Simulation summary

r2SCAN+U+rVV10 gives FeZrCl₆ (C2/c, #15) a ⟨V_Bader⟩(Fe) of 10.8 Å^3, a ⟨V_Bader⟩(Zr) of 11.6 Å^3 and a ⟨V_Bader⟩(Cl) of 29.5 Å^3. r2SCAN predicts that PrB6 (Pm-3m) (remark: 4f levels left out) has a calculated electronic band gap of 0.0 eV. r2SCAN+rVV10 gives Sr₄Ag₃Bi₈ (P4̄m2, #115) a bare intraband plasma frequency ħω_p of 4.07 eV, a lowest bare plasma energy over all polarisations of 2.11 eV, a lowest plasmon excitation energy of 12.36 eV, a −ε′/ε″ (633 nm) of 1.4, a solar absorptance of an opaque sample of 33 % and a luminous transmittance of a 10 nm thick film of 65 %. r2SCAN gives La3Zn2Si2 (C2/m) an Im ε_inter at ħω = 0.5 eV of 52, an Im ε_inter at ħω = 0.75 eV of 31, an Im ε_inter at ħω = 1 eV of 22, an Im ε_inter at ħω = 1.25 eV of 22, an Im ε_inter at ħω = 1.5 eV of 22 and an Im ε_inter at ħω = 2 eV of 19. r2SCAN predicts that Sr₃Rh₃P (C2/m, #12) has a dNN(Rh–P) of 2.28 angstrom, a smallest rhodium–rhodium separation d_min of 2.50 angstrom and a dNN(Sr–Rh) of 2.92 angstrom. r2SCAN+rVV10 gives OsI₂F₂ (Cmmm, #65) an electron band mass of 3.00 m_0. r2SCAN predicts that K2CaZr3O8 (R3m) has a ΔEf of -3.2 eV per atom. r2SCAN+rVV10 gives YbAuBi (P6₃mc, #186) a density of states at the Fermi level with spin-orbit coupling of 0.41 per eV per atom. r2SCAN predicts that Ca₃Rh₂As₂ (Pbcm, #57) has a Bader partial charge averaged over Ca sites of 1.35 e, a Bader partial charge averaged over Rh sites of -0.94 e and a Bader partial charge averaged over As sites of -1.10 e. r2SCAN gives LaNiIn₃ (I4mm, #107) an Im ε_inter at ħω = 0.5 eV of 48, an Im ε_inter at ħω = 0.75 eV of 31, an Im ε_inter at ħω = 1 eV of 25, an Im ε_inter at ħω = 1.25 eV of 23, an Im ε_inter at ħω = 1.5 eV of 22 and an Im ε_inter at ħω = 2 eV of 20. r2SCAN + SOC predicts that Cu₄NiS₄ (I4̄2m, #121) has a magnetocrystalline anisotropy coefficient of -0.39 MJ/m³ and a magnetocrystalline energy of -0.36 meV per magnetic atom. r2SCAN+U predicts that CaCo₂F₆ (P3̄1m, #162) has a θCW of 23 K. r2SCAN+U predicts that LiCuCoF₆ (P4₂nm, #102) has a ΔE_hull of 7 meV/atom and a crystal density of 4.21 g/cm^3. r2SCAN gives K₃NdSi₂O₇ (P6₃/mcm, #193) a number of electrons in occupied 3p states per K atom of 6.0, an occupied K 3p band centre relative to the VBM of -12.20 eV, a number of electrons in occupied 5d states per Nd atom of 1.3, an occupied Nd 5d band centre relative to the VBM of -2.60 eV, a number of electrons in occupied 3p states per Si atom of 0.9 and an occupied Si 3p band centre relative to the VBM of -3.56 eV. r2SCAN predicts that Sr₃Cu₂Ge₃ (Cmcm, #63) has an electric field gradient (EFG) Vzz at copper nuclei of 7.15 ×10²¹ V/m², an asymmetry parameter η of the Cu EFG tensor of 0.43, a Cu quadrupolar coupling constant CQ (absolute value) of 38.0 MHz and a highest Cu NQR frequency of 19.6 MHz. r2SCAN gives Ir-193 Moessbauer spectrometry of CmIr₃P (I4mm, #107) a mean isomer shift δ with respect to metallic iridium of 0.29 mm/s. r2SCAN gives Sc4PtGa3 (Pmm2) an Im ε_inter at ħω = 3 eV of 11 and an Im ε_inter at ħω = 5 eV of 9.4. r2SCAN+rVV10 gives C₅H₁₂BrNO (P2₁/m, #11) a ΔE_hull of 155 meV/atom, a cohesive energy (E_coh) of 4.07 eV per atom and a crystal density of 1.59 g/cm^3. r2SCAN gives ThMgSi₂ (I4₁/amd, #141) an Im ε_inter at ħω = 3 eV of 15 and an Im ε_inter at ħω = 5 eV of 8.5. r2SCAN predicts that Co3Al2B2 (Cmmm) has a magnetization M of 0.3 Bohr magnetons per atom. r2SCAN predicts that Mg₃Zn₄Ga₂ (C2/m, #12) has a density of states at the Fermi level of 0.28 per eV per atom. r2SCAN gives Ti₂VZnN (P4/mmm, #123) a real part of the relative permittivity at 633 nm of 4.8 and an absorptive part ε2 of the complex permittivity for 633 nm light of 23. r2SCAN gives Zr2CSb (R-3m) a reflectivity (450 nm) of 38 %, a reflectivity (550 nm) of 55 %, a reflectivity (633 nm) of 52 % and a reflectivity (650 nm) of 52 %. r2SCAN+U predicts that Ni₅V(PO₄)₆ (R3, #146) has an electron band mass of 11.00 m_0.